Computed values

Ba$_3$In$_2$Bi$_4$, (010)-oriented slab, about 7 Å thick, orientation given in the ordered crystal's axes, with thallium in place of the outermost indium by GGA-PBEsol => mean distance to the nearest neighbour 3.137 Å, height between the outermost atoms 5.607 Å, distance from a replaced site to the nearest atom of the rest of the film 3.125 Å
FeSb2O6 [P42/mnm], (100) surface, 7.0 Å film by r²SCAN => mean distance to the nearest neighbour 1.959 Å, distance between the film's outermost nuclei 6.631 Å, shortest distance between two atoms 1.896 Å
FePt4Pd4 [I4/mmm], (100) surface, 8.2 Å film by r²SCAN => mean distance to the nearest neighbour 2.676 Å, distance between the film's outermost nuclei 6.830 Å, shortest distance between two atoms 2.623 Å
Hf$_4$SnC$_2$Se(11$\bar{2}$0) surface [P$\bar{6}$m2, #187], slab thickness = 8.4 Å by r²SCAN => mean distance to the nearest neighbour 2.367 Å, distance between the film's outermost nuclei 7.589 Å, shortest distance between two atoms 2.165 Å
In$_3$SnBi(100) surface [C2/m, #12], slab thickness = 11.4 Å by GGA-PBEsol => mean distance to the nearest neighbour 3.035 Å, distance between the film's outermost nuclei 10.04 Å, shortest distance between two atoms 2.997 Å
Sc$_2$InS(11$\bar{2}$0) surface [R$\bar{3}$m, #166], slab thickness = 3.5 Å by r²SCAN => mean distance to the nearest neighbour 2.594 Å, distance between the film's outermost nuclei 2.057 Å, shortest distance between two atoms 2.515 Å
In2Te [C2/m], (110) surface, 12.4 Å film by GGA-PBEsol => mean distance to the nearest neighbour 2.960 Å, distance between the film's outermost nuclei 11.25 Å, shortest distance between two atoms 2.930 Å
HfTiMoCo(110) surface [F$\bar{4}$3m, #216], slab thickness = 6.6 Å by r²SCAN => mean distance to the nearest neighbour 2.623 Å, distance between the film's outermost nuclei 4.522 Å, shortest distance between two atoms 2.520 Å
Y$_3$GaSe$_2$(010) surface [Immm, #71], slab thickness = 5.7 Å by r²SCAN => mean distance to the nearest neighbour 2.884 Å, distance between the film's outermost nuclei 3.439 Å, shortest distance between two atoms 2.803 Å
Y$_2$IrGa$_3$(10$\bar{1}$0) surface [P6$_3$/mmc, #194], slab thickness = 14.1 Å by r²SCAN => mean distance to the nearest neighbour 2.768 Å, distance between the film's outermost nuclei 12.91 Å, shortest distance between two atoms 2.600 Å
Ru$_3$Ga$_2$Al, (010)-oriented slab, slab thickness ca. 13 Å, Miller indices {110} in the underlying cubic lattice, Ge substitution at the outermost Ga positions by GGA-PBEsol => mean distance to the nearest neighbour 2.573 Å, height between the outermost atoms 10.53 Å, distance from a replaced site to the nearest atom of the rest of the film 2.569 Å
Nb$_4$RhPt$_3$(110) surface [P4/mmm, #123], slab thickness = 5.9 Å by r²SCAN => mean distance to the nearest neighbour 2.747 Å, distance between the film's outermost nuclei 3.860 Å, shortest distance between two atoms 2.705 Å